Simulation summary

Task: estimate the HSE06 on r²SCAN geometries result for a Ga atom (bonded to 5 O; 2.65 Å from the defect) at interstitial H (charge -1; as a hydroxyl; nearest metals Ga at 2.2 Å, Ga at 2.3 Å, Ga at 2.3 Å, Ga at 2.6 Å and Ga at 2.7 Å) in indium gallium oxide (amorphous, 1 In per 5 Ga) (remark: such values missed their lab check; a learned potential made the glass; metals trap two of the electrons, and in HSE06 such forms are almost never as stable as charge +1; includes a lasting rearrangement of the glass).
Answer: nuclear quadrupole coupling constant C_Q of ⁷¹Ga -14.7 MHz

Task: estimate the LAK on r²SCAN geometries result for a Ga atom (bonded to 5 O; 2.08 Å from the defect) at an O vacancy with one H 3.9 Å away (charge -1; as H on metal; the missing O was bonded to 2 Ga and 2 Zn; the metals nearest to the vacant site are Ga at 1.4 Å, Ga at 1.7 Å, Ga at 2.1 Å, Ga at 3.0 Å and Ga at 3.6 Å) in gallium zinc oxide (amorphous, 5 Ga per 1 Zn) (remark: such values missed their lab check; a learned potential made the glass; metals trap two of the electrons).
Answer: nuclear quadrupole coupling constant C_Q of ⁷¹Ga -19.3 MHz

Q: What does HSE06 on r²SCAN geometries give for a Ga atom (bonded to 6 O; 2.52 Å from the defect) at interstitial H (charge +1; as a hydroxyl; nearest metals Ga at 2.4 Å, Ga at 2.5 Å, In at 3.0 Å, Ga at 3.2 Å and Ga at 3.3 Å) in amorphous In-Ga oxide (In:Ga = 1:2) (remark: such values missed their lab check; a learned potential made the glass; includes a lasting rearrangement of the glass)?
A: The nuclear quadrupole coupling constant C_Q of ⁷¹Ga is 12.4 MHz.

Q: What does r²SCAN with semicore states give for a Ga atom (bonded to 6 O at 1.90 to 2.03 Å) in indium gallium oxide (amorphous, 2 In per 1 Ga) (quenched, defect-free, sample ID 3) (remark: such values missed their lab check; a learned potential made the glass)?
A: The nuclear quadrupole coupling constant C_Q of ⁷¹Ga is -11.0 MHz.

Q: What does HSE06 on r²SCAN geometries give for a Ga atom (bonded to 4 O and 1 H; to 5 O without the defect; 1.74 Å from the defect) at an O vacancy holding two H (charge 0; as two H on metals; the missing O was bonded to 3 Ga; nearest metals Ga at 1.6 Å, Ga at 2.0 Å, Ga at 2.1 Å, Ga at 3.0 Å and Ga at 3.6 Å) in amorphous Ga2O3 (remark: such values missed their lab check; a learned potential made the glass)?
A: The nuclear quadrupole coupling constant C_Q of ⁷¹Ga is -8.9 MHz.

Q: What does HSE06 on r²SCAN geometries give for a Ga atom (bonded to 4 O; 2.99 Å from the defect) at interstitial H (charge -1; as H on metal; nearest metals In at 1.8 Å, In at 2.2 Å, In at 2.5 Å, Ga at 3.0 Å and Ga at 3.2 Å) in amorphous In-Ga oxide (In:Ga = 1:1) (remark: such values missed their lab check; a learned potential made the glass; usually not the lowest form at this charge)?
A: The nuclear quadrupole coupling constant C_Q of ⁷¹Ga is -11.1 MHz.

Q: What does LAK on r²SCAN geometries give for a Ga atom (bonded to 4 O at 1.82 to 1.87 Å) in gallium zinc oxide (amorphous, 2 Ga per 1 Zn) (quenched, defect-free, sample ID 7) (remark: such values missed their lab check; a learned potential made the glass)?
A: The nuclear quadrupole coupling constant C_Q of ⁷¹Ga is -14.5 MHz.

Task: estimate the HSE06 on r²SCAN geometries result for a Ga atom (bonded to 4 O; 3.90 Å from the defect) at an O vacancy (charge 0; the missing O was bonded to 3 Ga; nearest metals Ga at 1.4 Å, Ga at 1.7 Å, Ga at 2.0 Å, Ga at 3.3 Å and Ga at 3.7 Å) in amorphous indium gallium zinc oxide with an atomic ratio of In:Ga:Zn = 1:4:1 (remark: such values missed their lab check; a learned potential made the glass; includes a lasting rearrangement of the glass).
Answer: nuclear quadrupole coupling constant C_Q of ⁷¹Ga -19.9 MHz